Q: What does r2SCAN meta-GGA give for Ir₄Mn₂LiSi₂ (I4/mmm, #139)?
A: The calculated band gap is 0.0 eV.

Q: What does r²SCAN+rVV10 give for FeCaO₂Br (P4/nmm, #129)?
A: The calculated band gap is 0.7 eV.

Task: estimate the r²SCAN+U result for MnRbCs₂O₄ (P2₁/m, #11).
Answer: calculated band gap 2.4 eV

Task: estimate the r²SCAN+U result for KMn3O6 (P2/m).
Answer: calculated band gap 0.8 eV